Calculated properties

IrO* dissociation to Ir* and O* on the Ir(111) surface; rev-vdW-DF2 (remark: this method missed its lab check; a much lower path may exist); forward barrier Ea,fwd, referenced to the adsorbed reactant 1.73 eV
single Au atom adsorbed on clean GaAs(110), before reaction with the surface; HSE06+D3(BJ)//r²SCAN+rVV10 (remark: the same calculation in r2SCAN+rVV10 missed its lab check); E_bind vs. free atom (> 0 if bound) 2.26 eV
hydroxylated monoclinic HfO2(-111), with 2.3 terminal OH and 2.3 bridging OH per nm², surface Hf atom (bonded to 6 O, and to Cl of the adsorbate; 1.8 Å below the adsorbate-free surface's top heavy atom) beside intact adsorbed AlMe2Cl, coverage 0.76 per nm²; PBEsol ΔSCF on r²SCAN+rVV10 geometries (remark: its lab check passed, but had no case like this; its calibration, in a metal, may not carry over; less sure for a transition metal in a compound); Hf 4f7/2 BE (vs. E_vac of the adsorbate-free surface, one-point calibration to experiment) 21.07 eV
Si(100) (2×1) reconstructed surface with every dimer atom capped by one H, reaction Si-H* + SiH3Cl → Si-SiH2Cl* + H2, surface cell area 1.18 nm², p = 10 Pa; transition-state theory on ωB97M-V//r²SCAN+rVV10 (remark: r2SCAN+rVV10 missed its lab check on sticking probabilities; with estimated vibrations); log10 of the net rate per site in s⁻¹ at 150 °C, ignoring competing reactions -23.1; log10 of the net rate per site in s⁻¹ at 250 °C, ignoring competing reactions -18.4; log10 of the net rate per site in s⁻¹ at 350 °C, ignoring competing reactions -15.1; log10 of the net rate per site in s⁻¹ at 450 °C, ignoring competing reactions -12.8
amorphous SiO2 with 4.1 OH per nm², reaction O-H* + HfCl4 → O-HfCl3* + HCl at a full inhibitor layer of butanoic acid (bound by nPrCOOH + OH* → C4H7O2* + H2O; 3.4 per nm²), less one molecule per cell,, 1.45 nm² cell; HSE06-D3(BJ)//r²SCAN+rVV10 (remark: not checked against measurements; one patch of a glass that a learned potential made; the slab has a lower form); reaction energy with the products still adsorbed, referenced to the separated reactants -1.22 eV
Br⁺ fragment ion production via e⁻ + LaBr2(NH2) → LaBr(NH2) + Br⁺ + 2e⁻ in the gas phase; PBE0-D3(BJ)//ωB97X-D3(BJ) (remark: not checked against measurements); reaction threshold energy from thermochemistry at 0 K 16.47 eV
amorphous indium gallium zinc oxide with an atomic ratio of In:Ga:Zn = 2:1:2, Zn atom (bonded to 4 O; 3.12 Å from the defect) at interstitial H (charge -1; as a hydroxyl; nearest metals Ga at 2.5 Å, Ga at 2.6 Å, Zn at 2.7 Å, Zn at 2.7 Å and Zn at 3.0 Å); LAK on r²SCAN geometries (remark: such values missed their lab check; a learned potential made the glass; it may ionize in a larger cell; metals trap two of the electrons, and in HSE06 such forms are almost never as stable as charge +1; includes a lasting rearrangement of the glass); ⁶⁷Zn NMR quadrupolar coupling parameter C_Q 23.6 MHz
B2 RuAl (Pm-3m), Ti on Ru's site; RPBE (remark: not checked against measurements); isotropic elastic dipole (positive for lattice expansion) 6.3 eV
iPrOH adsorbed on bare Cu2O(111), not dissociated, surface concentration 0.81E14 cm-2; r²SCAN+rVV10; shortest adsorbate–surface O–Cu distance 1.91 angstrom; closest H···O hydrogen-bonding contact from adsorbate O-H to the acceptor O 1.88 angstrom; largest change in C-O bond length on adsorption 0.031 angstrom; largest change in O-H bond length on adsorption 0.024 angstrom
amorphous InGaZnO4 of low density (5.53 g/cm³), O atom (bonded to 1 In and 3 Zn; 2.30 Å from the defect) at an O vacancy (charge 0; the missing O was bonded to 1 In, 1 Ga and 2 Zn; nearest metals In at 1.9 Å, Zn at 2.0 Å, Zn at 2.2 Å, Ga at 2.3 Å and Zn at 3.6 Å); r2SCAN meta-GGA (remark: such values missed their lab check; a learned potential made the glass); ¹⁷O quadrupolar coupling constant C_Q -0.98 MHz; electric-field-gradient (EFG) asymmetry η 0.42
4H-SiC(0001) with all other sites capped by H, reaction NH3(g) → NH2* + H* (dissociative adsorption) at two neighbouring top atoms (bare Si and bare Si), cell cross-section 0.98 nm² parallel to the surface; ωB97M-V//r²SCAN+rVV10 (remark: r2SCAN+rVV10 missed its lab check on barriers; a spin crossing wasn't calculated); Ea from the adsorbed state 0.22 eV; activation energy of the reverse reaction 2.22 eV
gaseous AlMe2(SiMe3), name: dimethyl(trimethylsilyl)aluminium; ωB97M-V without VV10//ωB97X-D3(BJ); electric dipole moment 0.02 D
Li7Ge2 (#65), at the r2SCAN equilibrium geometry, lattice constants ordered c < a < b; LAK; Sharvin conductance per unit area through the (111) plane 0.203 ×10¹⁵ S/m²
NiSi (Pnma), interstitial F; r²SCAN + defect scattering theory (remark: not checked against measurements; a host atom left its site as it relaxed); direction-averaged residual resistivity per atomic percent in the dilute limit 18.7 μΩ cm per at.%; dρ_0,a/dc (c → 0) 14.4 μΩ cm per at.%; dρ_0,b/dc (c → 0) 20.0 μΩ cm per at.%; out-of-plane (c-axis) residual resistivity per at.%, dilute limit 21.7 μΩ cm per at.%
a-Ga-Zn-O (cation ratio Ga:Zn = 1:1), Zn atom (bonded to 4 O; 3.32 Å from the defect) at an O vacancy holding one H (charge -1; as H on metal; the missing O was bonded to 2 Ga and 1 Zn; nearest metals Ga at 1.9 Å, Zn at 1.9 Å, Ga at 2.4 Å, Zn at 3.2 Å and Ga at 3.3 Å); LAK on r²SCAN geometries (remark: such values missed their lab check; a learned potential made the glass; metals trap two of the electrons, and in HSE06 such forms are almost never as stable as charge +1); ⁶⁷Zn NMR quadrupolar coupling parameter C_Q -26.4 MHz
the reaction CH3C(CH2)CHC(CH3)CH2O* → CH3C(CH)CHC(CH3)CH2O* + H* on Ru(0001); harmonic transition-state theory on r²SCAN+rVV10//rev-vdW-DF2 (remark: the same calculation in rev-vdW-DF2 missed its lab check on barriers); lg(k_fwd/s⁻¹) at 200 °C 10.1; lg(k_fwd/s⁻¹) at 300 °C 10.7; lg(k_fwd/s⁻¹) at 400 °C 11.2; 300 °C reverse rate constant per site at unit coverages, log10(k/s⁻¹) 4.7